Calculated properties

lead lanthanum niobium oxide (Pb2LaNbO6) in No. 225 / PBEsol / volume: 15.8 Å^3/atom